Computed values

Task: estimate the DFT (r2SCAN) result for Zr₃B₄N (No. 187).
Answer: atomic volume 10.7 Å³ per atom

Task: estimate the hybrid DFT (HSE06) result for gamma-lanthanum metaborate.
Answer: calculated smallest direct band-gap energy Eg,dir 7.36 eV, D_calc 4.98 g/cm³ and energy relative to competing phases 11 meV atom⁻¹
Experiment gives LaB3O6 (monoclinic, C2/c) a density of 4.18 g/cm³ (single crystal).

Task: estimate the DFT (r2SCAN) result for SiB₄O₈ (No. 5) (temperature: 900).
Answer: phonon thermal conductivity along the c axis at 900 K from r2SCAN Boltzmann transport calculations 10.29 W/m·K

Q: What does r²SCAN+U give for CaCo₃Ti₄O₁₂ (No. 204)?
A: The bulk modulus B0 is 221 GPa.

Q: What does r²SCAN+rVV10 give for Cu15In4CrS20 (I-4)?
A: The maximum local moment m_max is 2.10 μB, the volume magnetization μ0M is 0.00 T, the absolute DOS spin polarization at EF is 0.00 % and the FM stabilisation energy against the most favourable competing order is -8 meV per magnetic atom.

Q: What does r²SCAN+rVV10 give for the (010) surface of LaAcO2Te (Pmmn) (remark: may be polar)?
A: The surface energy per unit area is 1.72 J/m^2.

Task: estimate the DFT (r2SCAN) result for Li₄La₅Se₇ (No. 164) (spin-orbit: if heavy).
Answer: r2SCAN square-wire resistivity ρ (w = 8 nm, T = 300 K, any SOC correction included) 56.4 μΩ·cm

Task: estimate the DFT (r2SCAN) result for Rb₅Ge₂H₄ (No. 2).
Answer: width of the transparency window above the lowest plasmon 1.92 eV, spectral width of the hyperbolic region 0.17 eV, chroma C* 3, CIE L* 28, a* (+ red, − green) -2 and b* (yellowness/blueness) -1

Task: estimate the DD-RSH-CAM with spin-orbit coupling result for Sc₁₀TaNb₉O₄₀ (No. 5).
Answer: calculated electronic band gap 5.07 eV

Q: What does DFT (r2SCAN) give for hafnium(III) nitride (HfN) (No. 194)?
A: The D_calc is 13.77 g/cm³, the energy relative to competing phases is 29 meV atom⁻¹, the cohesive energy is 7.46 eV/atom and the electronic density of states at the Fermi level N(EF) is 0.20 per eV per atom.
When HfN (cubic, Fm-3m) is measured, the density is 13.9 g/cm³ and the cohesive energy is 7.57 eV per atom (atomization energy from thermochemical data at 298 K).

Q: What does DFT (r2SCAN) give for BaGeO3 (P-1)?
A: The bulk modulus B0 is 58 GPa.

Task: estimate the DFT (r2SCAN) result for Ba3SiO (R-3).
Answer: E_f -1.17 eV/atom

Q: What does hybrid DFT (HSE06) give for RbCuTeSe₃ (No. 19) (temperature: 300)?
A: The HSE06 lattice thermal conductivity κ_lat in the c direction at 300 K from the phonon Boltzmann equation is 0.16 W/m·K.

Q: What does r²SCAN+U give for CuScO3 (R3c)?
A: The calculated absorption onset relative to the band gap is 0.16 eV, the birefringence at 589 nm is 0.340 and the refractive index at 589 nm is 2.64.

Q: What does DFT (r2SCAN) give for a (101̄1)-oriented surface of Zr₃Nb₂Ge₃ (No. 193)?
A: The work function Φ is 3.52 eV.

Task: estimate the DFT (r2SCAN) result for W₂Tc₅Ge₂ (No. 63).
Answer: shear modulus of elasticity 110 GPa and tensile modulus 291 GPa

Task: estimate the DFT (r2SCAN) result for Re2OsAl2 (I4/mmm).
Answer: shear modulus of elasticity 137 GPa and tensile modulus 350 GPa

Q: What does DFT (r2SCAN) give for the (201) surface of Tm3S4 (Cmmm)?
A: The work function Φ is 3.11 eV.

Q: What does DFT (r2SCAN) give for AgMg2InTe4 (I-42m)?
A: The electronic contribution to the dielectric constant from r2SCAN is 6.65.

Q: What does DD-r²SCANH with spin-orbit coupling give for Ga₃Mo₂S₇ (No. 174)?
A: The calculated electronic band gap is 2.10 eV.

Q: What does r²SCAN+DMFT at 600 K with a fixed double counting, paramagnetic, with an assumed rate for phonons give for TiMn20Si7 (R-3) (double counting: fixed, bands: r2scan, kelvin: 600) (remark: with mostly assumed scattering)?
A: The ρ(T = 600 K) calculated within DMFT is 84 μΩ·cm.

Task: estimate the DFT (r2SCAN) result for ZnBeS₂ (No. 115) (temperature: 300, grain: 20).
Answer: r2SCAN Boltzmann-transport lattice thermal conductivity κl along the best-conducting direction at 300 K 25.10 W/m·K, κL (avg., isotopically pure, 300 K, r2SCAN-BTE) 23.33 W/m·K, r2SCAN BTE 4ph share of heat-carrying phonon scattering at T = 300 K 7.2 %, Λ at κ_cum/κL = 0.5 (r2SCAN phonon BTE, 300 K) 236.4 nm, phononic thermal conductivity κph parallel to the crystallographic a axis at 300 K from the BTE at the r2SCAN level 25.10 W/m·K and lattice contribution to the thermal conductivity along b at 300 K (Boltzmann transport, r2SCAN meta-GGA) 25.10 W/m·K

Q: What does AMSET without the carriers' screening of phonons (r²SCAN's bands fitted to HSE06's, with spin-orbit coupling) give for magnesium polonide (MgPo) (No. 166) (temperature: 900, bands: hse06, carriers: electrons, doping: 19)?
A: The μe (AMSET, 900 K) is 52 cm2/V·s, the AMSET electron mobility along the second-best axis at 900 K is 55 cm2/V·s, the polar optical phonon (POP) fraction of intrinsic electron scattering at 900 K is 95 %, the polar optical phonon scattering rate of electrons in the pure crystal at 900 K is 145.0 per ps, the AMSET carrier mobility at an n-type doping level of 10¹⁹ cm⁻³ and T = 900 K is 46 cm2/V·s and the electrical conductivity σ calculated with AMSET for 10¹⁹ cm⁻³ electron doping at 900 K is 88 S/cm.

Q: What does AMSET without the carriers' screening of phonons (r²SCAN's bands fitted to HSE06's, with spin-orbit coupling) give for Tl3AsS3 (R3m) (temperature: 600, bands: hse06, carriers: electrons, doping: 19)?
A: The thermoelectric power from AMSET for 10¹⁹ electrons/cm³ at 600 K is -419 μV/K, the n-type PF_max at 600 K calculated with AMSET is 11.8 μW/(cm K²), the maximum n-type power factor along the best axis at 600 K (AMSET) is 22.6 μW/(cm K²), the n-type power factor anisotropy at 600 K (AMSET, best-axis peak over worst-axis value at the same doping) is 3.6 and the peak n-type ZT at 600 K with an assumed lattice thermal conductivity is 0.48.

Task: estimate the r²SCANh result for LaAsS (No. 62).
Answer: atomic volume 24.0 Å³ per atom

Q: What does r²SCAN+rVV10 give for In₂SeS (No. 160)?
A: The total magnetic moment per atom is 0.00 μB/atom.

Q: What does hybrid DFT (HSE06) give for delafossite LaCuO₂ (temperature: 300, grain: 50)?
A: The HSE06 lattice thermal conductivity κ_lat in the c direction at 300 K from the phonon Boltzmann equation is 25.32 W/m·K.

Task: estimate the DFT (r2SCAN) result for Au₂Be (No. 139).
Answer: energy relative to competing phases -5 meV atom⁻¹ and electronic density of states at the Fermi level N(EF) 0.23 per eV per atom

Task: estimate the r²SCAN+rVV10 result for CaEuCdSb₂ (No. 36).
Answer: D_calc 5.95 g/cm³, energy relative to competing phases 14 meV atom⁻¹ and cohesive energy 3.27 eV/atom

Task: estimate the anisotropic Eliashberg theory in r²SCAN result for NaMo₃N₄ (No. 160).
Answer: superconducting transition temperature from anisotropic Eliashberg theory with the r2SCAN functional 6.3 K

Task: estimate the DFT-PBEsol result for Nb₂SnB (No. 194).
Answer: shear modulus of elasticity 87 GPa and tensile modulus 223 GPa

Task: estimate the r²SCAN+rVV10 result for In₃Br₄ (No. 221) (no spin).
Answer: E_f -0.67 eV/atom